DFT results

Crystal	Case	Functional	Remark	Band velocity at the Fermi surface normalized to the undoped band's (corrected for the dopant array's band folding)	Unfolded spectral weight at the Fermi wave vector kF [%]	Sb character of the band at the Fermi surface [%]	Projected weight of the undoped band on the atom to be replaced, at the Fermi surface [%]
Si3Ge:Sb (P-4m2, [Sb] = 7.5×10²⁰ cm⁻³, 2.08% of Si sites)	ordered alloy, periodic array of neutral dopants, site beside 2 Si and 2 Ge, at the undoped r2SCAN lattice, site symmetry mm2, no spin-orbit coupling	HSE06 on r²SCAN geometries	not checked against measurements; another form is close in energy, and other methods may prefer it	1.01	98	4.9	1.5